- Al1 In1 N4 Sc2(11$\bar{2}$0) in No. 156, t$_{film}$ = 5.2 Å: DFT-PBE surface energy σ 1.43 J m⁻²
- theta-Al$_{2}$O$_{3}$(100) in No. 12, t$_{film}$ = 11.6 Å: PBE+D4 (remark: doubtful: it includes the strain energy of another functional's geometry) surface energy σ 0.95 J m⁻²; vs observed: Al2O3 (phase not stated): mean surface energy 0.905 J/m² (face)
- NaBeAs in P63/mmc, (11-20) surface, 9.6 Å film: DFT-r2SCAN surface energy σ 0.91 J m⁻²
- InGa2Al2As5 in R3m, (11-20) surface, 6.1 Å film: PET-OMAD-S (machine-learned potential) surface energy σ 0.67 J m⁻²
- Os in P63/mmc, (10-10) surface, 7.1 Å film: DFT-PBEsol surface energy σ 3.81 J m⁻²
- wurtzite InP(11$\bar{2}$0), t$_{film}$ = 4.2 Å: DFT-PBE surface energy σ 0.44 J m⁻²; vs observed: InP (F-43m): surface energy 0.86 J/m² (single crystal, (110) face, indentation bend fracture)
- wurtzite GaP in P63mc, (11-20) surface, 7.7 Å film: DFT (LDA) (remark: doubtful: it includes the strain energy of another functional's geometry) surface energy σ 0.91 J m⁻²; vs observed: GaP (F-43m): surface energy 2 J/m² (single crystal, (111) face, indentation bend fracture)
- ordered Na$_{0.5}$Li$_{0.5}$Ga$_{4}$(010) in No. 12, t$_{film}$ = 4.2 Å: DFT-PBEsol surface energy σ 0.68 J m⁻²
- Al3 As1 P2(010) in No. 44, t$_{film}$ = 11.8 Å: DFT-PBE surface energy σ 0.88 J m⁻²
- Bi4PO4Cl in C2/m, (010) surface, 3.8 Å film: vdW-DF-C09 (remark: doubtful: it includes the strain energy of another functional's geometry) surface energy σ 0.76 J m⁻²
- Pb1 Se2 Sn1(11$\bar{2}$0) in No. 166, t$_{film}$ = 6.5 Å: optB88-vdW surface energy σ 0.63 J m⁻²
- rutile VO$_{2}$(001) in No. 136, t$_{film}$ = 7.1 Å: DFT-PBE surface energy σ 1.28 J m⁻²
- 1T-Li$_{2}$MnO$_{2}$(0001), t$_{film}$ = 5.2 Å: rigid-ion Morse (force field) surface energy σ 0.69 J m⁻²
- wurtzite AlSb(10$\bar{1}$0), t$_{film}$ = 3.8 Å: DFT-PBEsol surface energy σ 0.50 J m⁻²
- Pd1 Se1 Te1(11$\bar{2}$0) in No. 156, t$_{film}$ = 5.9 Å: PET-OMAD-S (machine-learned potential) surface energy σ 0.69 J m⁻²
- N2 Si1 Zn1(11$\bar{2}$0) in No. 166, t$_{film}$ = 5.6 Å: SevenNet-0+D3(BJ) (machine-learned potential) surface energy σ 1.83 J m⁻²